DFT results

[DFT-r2SCAN] C₅Ta₂Zr₄ (space group C2/m), Vac_Ta⁰, Ta-rich conditions: formation energy before relaxation = 7.49 eV
[HSE06 + spin-orbit coupling] Bi₃InSe₆ (space group R3m), p-type conduction: max. power factor/τ (Seebeck magnitude ≥ 100 μV/K, T = 300 K) = 2.0 ×10¹⁰ W/(m K² s), max. power factor/τ (Seebeck magnitude ≥ 100 μV/K, T = 600 K) = 7.9 ×10¹⁰ W/(m K² s)
[DFT-r2SCAN] MgPtZn₂ (space group Pmmn): principal EFG component Vzz at the Pt site = 5.41 ×10²¹ V/m², Pt quadrupolar asymmetry parameter ηQ = 0.97
[r2SCAN+rVV10] Fd-3m ZnGa₂O₄(100) on P4/nmm TmOI(001): work of separation per unit area = 0.35 J/m², smallest cross-interface atomic separation = 2.84 Å, interface dipole Δ = 0.74 eV
[DFT-r2SCAN] BaHg₂Na₆ (space group P4/mmm): principal EFG component Vzz at the Hg site = -10.7 ×10²¹ V/m², Hg quadrupolar asymmetry parameter ηQ = 0.00
[r2SCAN with HSE06 band edges] tetragonal scheelite bismuth vanadate (space group I4₁/a), Va_Bi, under the most favorable growth conditions for the defect: defect formation energy at the valence band maximum (q = +1) = 3.21 eV
[DFT-r2SCAN] Sc3PtIn3Sn2 (space group P-62m): principal EFG component Vzz at the Pt site = -0.18 ×10²¹ V/m², Pt quadrupolar asymmetry parameter ηQ = 0.00
[DFT-r2SCAN] amorphous Cu₅₂Zr₄₈ (remark: a learned potential made the glass; the density missed its lab check): mean coordination by solid-angle shells = 12.047, mean bond length by solid-angle shells = 2.886 Å
[r2SCAN+rVV10] PbOsF7 (space group P-1), 189Os Mössbauer spectrum: signed quadrupole coupling constant (QCC) of Os = 2.56 mm/s, principal EFG component Vzz at the Os site = 3.59 ×10²¹ V/m², Os quadrupolar asymmetry parameter ηQ = 0.11
[r2SCAN+rVV10 with HSE06 band edges] tellurium (space group R-3), Sb_Te, under the most favorable growth conditions for the defect (remark: further charges may be stable): defect formation energy at the valence band maximum (q = -1) = 0.77 eV
[DFT-r2SCAN] F₄HgTl₂ (space group Cmmm): principal EFG component Vzz at the Hg site = 16.0 ×10²¹ V/m², Hg quadrupolar asymmetry parameter ηQ = 0.31, magnitude of the Hg quadrupole coupling constant = 150 MHz, Hg NQR frequency ν_NQR (highest line) = 76.2 MHz
[DFT-r2SCAN] Ba₂SrZn (space group P4/mmm): principal EFG component Vzz at the Zn site = 1.21 ×10²¹ V/m², magnitude of the Zn quadrupole coupling constant = 3.58 MHz, Zn NQR frequency ν_NQR (highest line) = 1.07 MHz
[DFT-r2SCAN] HgPd₆Pu (space group P4/mmm): principal EFG component Vzz at the Hg site = 1.17 ×10²¹ V/m², Hg quadrupolar asymmetry parameter ηQ = 0.75, magnitude of the Hg quadrupole coupling constant = 11.0 MHz, Hg NQR frequency ν_NQR (highest line) = 5.99 MHz
[DFT-HSE06] AsO₆Rh₂ (space group P4₂/mnm): largest sphere-integrated Rh moment magnitude = 0.46 μ_B
[DFT-r2SCAN] AuPSn₂ (space group R-3m): principal EFG component Vzz at the Au site = -11.9 ×10²¹ V/m², Au quadrupolar asymmetry parameter ηQ = 0.00, magnitude of the Au quadrupole coupling constant = 157 MHz, Au NQR frequency ν_NQR (highest line) = 78.6 MHz
[DFT-HSE06] K₃N₁₁P₆ (space group P4₁32), Cuᵢ: transition level ε(+/−) measured from the VBM = 3.79 eV, transition level ε(+/−) measured down from the CBM = 1.60 eV
[r2SCAN+U] Eu₂I₂Se (space group R-3m): Curie–Weiss temperature = 8.9 K
[r2SCAN+rVV10] CePuRb₂Se₄ (space group P2/m): DOS effective mass md* of the conduction band = 7.5 m_0, electron effective density of states (Nc) at 300 K = 5.1e+20 cm⁻³, gap to the next-higher conduction band in the same spin channel = 0.00 eV, absolute energy difference between the majority- and minority-spin conduction band edges = 0.90 eV, density of states effective mass of holes = 16 m_0, effective density of states for holes at T = 300 K = 1.6e+21 cm⁻³
[DFT-r2SCAN] Co₂InZn (space group Pmmm): Curie temperature TC = 356 K, mean-field critical temperature = 538 K, Curie–Weiss temperature = 538 K, bandwidth of spin-wave excitations = 347 meV
[r2SCAN with HSE06 band edges] B₂₄CMg₂ (space group P-4n2), Vac_C: unpaired electron count at charge -2 = 2
[DFT-r2SCAN] aluminum phosphate (space group I-4): highest linear electro-optical (Pockels) coefficient = 0.57 pm/V, maximum electro-optic figure of merit n³r = 1.73 pm/V, max. EO figure of merit n³r/εr (εr parallel to the field) = 0.47 pm/V
[DFT-r2SCAN] HfLa₂Pt₄Si₃ (space group P-4m2): magnitude of the Hf quadrupole coupling constant = 1520 MHz, Hf NQR frequency ν_NQR (highest line) = 326 MHz
[DFT-r2SCAN] Ba2Sr3Mg2 (space group Cmmm): DOS at EF = 0.69 per eV per atom, band-structure Sommerfeld coefficient γ_band = 11.41 mJ/(mol K²)
[DFT-r2SCAN] PaIrS4 (space group Cccm): Pa quadrupolar asymmetry parameter ηQ = 0.69, principal EFG component Vzz at the Ir site = -5.89 ×10²¹ V/m², Ir quadrupolar asymmetry parameter ηQ = 0.51, magnitude of the Ir quadrupole coupling constant = 116 MHz, Ir NQR frequency ν_NQR (highest line) = 60.6 MHz